Simulation summary

BiSbTi4O11 in Cm
functional: AM05+U
remark: doubtful: it includes the strain energy of another functional's geometry
energy of mixing from Bi2Ti4O11 and Sb2Ti4O11 in the C2/m structure: 0.145 meV/atom